Simulation summary

With optB88-vdW//rev-vdW-DF2, we obtain for the reaction Ru(cymene)(tmm)(g) + 14 NH3(g) → Ru(s) + 14 HCN(g) + 24 H2(g) (cymene: p-cymene, tmm: trimethylenemethane) (remark: this method missed its lab check, putting depositions too far uphill) an electronic reaction energy ΔEr of 29.04 eV, a reaction free energy ΔG(T = 200 °C, pi = 1 bar for each gas) of 8.78 eV, a reaction free energy ΔG(T = 300 °C, pi = 1 bar for each gas) of 5.71 eV and a reaction free energy ΔG(T = 400 °C, pi = 1 bar for each gas) of 2.58 eV.

Calculations on the reaction Ni(iPr-dad)2(g) + 2/3 Si3H8(g) → NiSi2(s) + 4 CH3C(CH2)NH2(g) + 2 C2H4(g) + 2/3 H2(g) (iPr-dad: 1,4-diisopropyl-1,4-diazabutadiene) with r2SCAN+rVV10//rev-vdW-DF2 (remark: this method missed its lab check, putting depositions too far uphill) yield an electronic reaction energy ΔEr of 0.37 eV, a reaction free energy ΔG(T = 200 °C, pi = 1 bar for each gas) of -3.67 eV, a reaction free energy ΔG(T = 300 °C, pi = 1 bar for each gas) of -4.51 eV and a reaction free energy ΔG(T = 400 °C, pi = 1 bar for each gas) of -5.33 eV.

With r2SCAN+rVV10//rev-vdW-DF2, we obtain for the reaction Co(acac)2(g) + Al(C2H5)3(g) → CoAl(s) + 6 C2H4(g) + 4 CO(g) + 5/2 H2(g) (acac: acetylacetonate) (remark: this method missed its lab check, putting depositions too far uphill) an electronic reaction energy ΔEr of 9.65 eV, a reaction free energy ΔG(T = 200 °C, pi = 1 bar for each gas) of 1.25 eV, a reaction free energy ΔG(T = 300 °C, pi = 1 bar for each gas) of -0.26 eV and a reaction free energy ΔG(T = 400 °C, pi = 1 bar for each gas) of -1.77 eV.

Calculations on the reaction MoOCl4(g) + 2 SiH4(g) → Mo(s) + 2 SiCl2(g) + 4 H2(g) + 1/2 O2(g) with rev-vdW-DF2 (remark: this method missed its lab check, putting depositions too far uphill) yield an electronic reaction energy ΔEr of 2.82 eV, a reaction free energy ΔG(T = 200 °C, pi = 1 bar for each gas) of 0.39 eV, a reaction free energy ΔG(T = 300 °C, pi = 1 bar for each gas) of -0.07 eV and a reaction free energy ΔG(T = 400 °C, pi = 1 bar for each gas) of -0.54 eV.

Calculations on the reaction Ti(N(CH3)2)4(g) + 2 Al(CH3)2Cl(g) → TiAl(s) + Al(CH3)Cl2(g) + 1/2 HN(CH3)2(g) + 7/2 CH3NCH2(g) + 3 CH4(g) with r2SCAN+rVV10//rev-vdW-DF2 (remark: this method missed its lab check, putting depositions too far uphill) yield an electronic reaction energy ΔEr of 3.68 eV, a reaction free energy ΔG(T = 200 °C, pi = 1 bar for each gas) of 0.37 eV, a reaction free energy ΔG(T = 300 °C, pi = 1 bar for each gas) of -0.26 eV and a reaction free energy ΔG(T = 400 °C, pi = 1 bar for each gas) of -0.88 eV.

Calculations on the reaction Ti(N(CH3)2)3Cp(g) + 2 SiCl4(g) + 5 H2(g) → TiSi2(s) + 3 CH3NCH2(g) + 5/2 C2H4(g) + 8 HCl(g) with rev-vdW-DF2 (remark: this method missed its lab check, putting depositions too far uphill) yield an electronic reaction energy ΔEr of 10.08 eV, a reaction free energy ΔG(T = 200 °C, pi = 1 bar for each gas) of 5.38 eV, a reaction free energy ΔG(T = 300 °C, pi = 1 bar for each gas) of 4.44 eV and a reaction free energy ΔG(T = 400 °C, pi = 1 bar for each gas) of 3.51 eV.

With r2SCAN+rVV10//rev-vdW-DF2, we obtain for the reaction Rh(C2H4)2Cp(g) + 5/2 CH3CH(CH3)OH(g) → Rh(s) + 5/2 CH3C(CH3)O(g) + 9/2 C2H4(g) (remark: this method missed its lab check, putting depositions too far uphill) an electronic reaction energy ΔEr of 2.40 eV, a reaction free energy ΔG(T = 200 °C, pi = 1 bar for each gas) of -0.89 eV, a reaction free energy ΔG(T = 300 °C, pi = 1 bar for each gas) of -1.50 eV and a reaction free energy ΔG(T = 400 °C, pi = 1 bar for each gas) of -2.10 eV.

Calculations on the reaction 7 CoSi(s) + Co(acac)3(g) → 4 Co2Si(s) + 3 SiO2(s) + 39/4 C(s) + 21/4 CH4(g) (acac: acetylacetonate) with rev-vdW-DF2 (remark: this method missed its lab check, putting depositions too far uphill) yield an electronic reaction energy ΔEr of -14.93 eV, a reaction free energy ΔG(T = 200 °C, pi = 1 bar for each gas) of -17.24 eV, a reaction free energy ΔG(T = 300 °C, pi = 1 bar for each gas) of -17.64 eV and a reaction free energy ΔG(T = 400 °C, pi = 1 bar for each gas) of -18.03 eV.

With optB88-vdW//rev-vdW-DF2, we obtain for the reaction Co(acac)3(g) + 2 SiHCl3(g) + 13/2 H2(g) → CoSi2(s) + 2 CH2CO(g) + 5 C2H4(g) + CO(g) + 6 HCl(g) + 3 H2O(g) (acac: acetylacetonate) (remark: this method missed its lab check, putting depositions too far uphill) an electronic reaction energy ΔEr of 9.98 eV, a reaction free energy ΔG(T = 200 °C, pi = 1 bar for each gas) of 3.67 eV, a reaction free energy ΔG(T = 300 °C, pi = 1 bar for each gas) of 2.35 eV and a reaction free energy ΔG(T = 400 °C, pi = 1 bar for each gas) of 1.06 eV.

With r2SCAN+rVV10//rev-vdW-DF2, we obtain for the reaction 1/2 [ScCl3]2(g) + 9 Al(CH3)2Cl(g) → Al3Sc(s) + 6 Al(CH3)Cl2(g) + 12 CH3(g) (remark: this method missed its lab check, putting depositions too far uphill) an electronic reaction energy ΔEr of 20.46 eV, a reaction free energy ΔG(T = 200 °C, pi = 1 bar for each gas) of 14.38 eV, a reaction free energy ΔG(T = 300 °C, pi = 1 bar for each gas) of 13.34 eV and a reaction free energy ΔG(T = 400 °C, pi = 1 bar for each gas) of 12.30 eV.

Calculations on the reaction Co(Me-amd)2(g) → Co(s) + 2 CH3NCNCH3(g) + C2H4(g) + H2(g) (Me-amd: N,N'-dimethylacetamidinate) with RPBE//rev-vdW-DF2 (remark: this method missed its lab check, putting depositions too far uphill) yield an electronic reaction energy ΔEr of 1.60 eV, a reaction free energy ΔG(T = 200 °C, pi = 1 bar for each gas) of -0.85 eV, a reaction free energy ΔG(T = 300 °C, pi = 1 bar for each gas) of -1.29 eV and a reaction free energy ΔG(T = 400 °C, pi = 1 bar for each gas) of -1.73 eV.

Calculations on the reaction 12/7 Ni2Si(s) + Ni(EtCp)2(g) → 1/7 Ni31Si12(s) + 19/2 C(s) + 9/2 CH4(g) with rev-vdW-DF2 (remark: this method missed its lab check, putting depositions too far uphill) yield an electronic reaction energy ΔEr of -5.95 eV, a reaction free energy ΔG(T = 200 °C, pi = 1 bar for each gas) of -8.02 eV, a reaction free energy ΔG(T = 300 °C, pi = 1 bar for each gas) of -8.39 eV and a reaction free energy ΔG(T = 400 °C, pi = 1 bar for each gas) of -8.75 eV.

With rev-vdW-DF2, we obtain for the reaction 2/3 Ru3(CO)12(g) + 3/2 Si2H6(g) → Ru2Si3(s) + 8 CO(g) + 9/2 H2(g) (remark: this method missed its lab check, putting depositions too far uphill) an electronic reaction energy ΔEr of 2.62 eV, a reaction free energy ΔG(T = 200 °C, pi = 1 bar for each gas) of -4.44 eV, a reaction free energy ΔG(T = 300 °C, pi = 1 bar for each gas) of -5.77 eV and a reaction free energy ΔG(T = 400 °C, pi = 1 bar for each gas) of -7.09 eV.

With RPBE//rev-vdW-DF2, we obtain for the reaction Ni(tmeda)Cl2(g) + [Al(CH3)3]2(g) → Ni(s) + 2 Al(CH3)2Cl(g) + tmeda(g) + C2H2(g) + 2 H2(g) (tmeda: tetramethylethylenediamine) (remark: this method missed its lab check, putting depositions too far uphill) an electronic reaction energy ΔEr of 1.60 eV, a reaction free energy ΔG(T = 200 °C, pi = 1 bar for each gas) of -1.93 eV, a reaction free energy ΔG(T = 300 °C, pi = 1 bar for each gas) of -2.55 eV and a reaction free energy ΔG(T = 400 °C, pi = 1 bar for each gas) of -3.17 eV.

Calculations on the reaction NiCl2(g) + SiH3Cl(g) → NiSi(s) + Cl2(g) + H2(g) + HCl(g) with RPBE//rev-vdW-DF2 (remark: this method missed its lab check, putting depositions too far uphill) yield an electronic reaction energy ΔEr of 0.60 eV, a reaction free energy ΔG(T = 200 °C, pi = 1 bar for each gas) of 0.26 eV, a reaction free energy ΔG(T = 300 °C, pi = 1 bar for each gas) of 0.20 eV and a reaction free energy ΔG(T = 400 °C, pi = 1 bar for each gas) of 0.14 eV.

Calculations on the reaction 7 CoSi2(s) + Co(CO)4(g) → 8 CoSi(s) + 2 SiO2(s) + 4 SiC(s) with r2SCAN+rVV10//rev-vdW-DF2 (remark: this method missed its lab check, putting depositions too far uphill) yield an electronic reaction energy ΔEr of -15.42 eV, a reaction free energy ΔG(T = 200 °C, pi = 1 bar for each gas) of -13.38 eV, a reaction free energy ΔG(T = 300 °C, pi = 1 bar for each gas) of -12.98 eV and a reaction free energy ΔG(T = 400 °C, pi = 1 bar for each gas) of -12.57 eV.